First-principles data

low quartz (silica), F(i)-Zr(Si) pair, charge 0, spin 1/2, about C1 symmetry, nucleus: Zr with 4 O at 1.91 to 2.16 Å and 1 F at 2.07 Å, part of the defect, 2.16 Å from the atom with the most spin | r2SCAN on HSE06 geometries (remark: the isotropic part lacks core polarization; in a test radical the isotropic part was over 25% off the all-electron value) | Zr-91 spin-dipolar hyperfine constant A_dip (A∥ = A_iso + 2A_dip) -1.30 MHz
monoclinic zirconium dioxide, Mg(Zr)-C(O) pair, charge +1, spin 1/2, on the O site with 3 Zr at a mean 2.09 Å, about C1 symmetry, nucleus: Zr with 7 O at 2.10 to 2.20 Å, 3.36 Å from the atom with the most spin | HSE06 (remark: this charge is never the stable one; the isotropic part lacks core polarization) | Zr-91 spin-dipolar hyperfine constant A_dip (A∥ = A_iso + 2A_dip) -1.33 MHz
HZO (Pc), Si(Hf)-F(O) pair, polar orthorhombic phase, Hf and Zr in alternate (001) planes, charge 0, spin 1/2, on the O site with 2 Hf and 1 Zr at a mean 2.11 Å, about C1 symmetry, nucleus: Zr with 7 O at 2.10 to 2.29 Å, 3.3 Å from the atom with the most spin | HSE06 (remark: this charge is never the stable one; the isotropic part lacks core polarization) | Zr-91 spin-dipolar hyperfine constant A_dip (A∥ = A_iso + 2A_dip) -0.87 MHz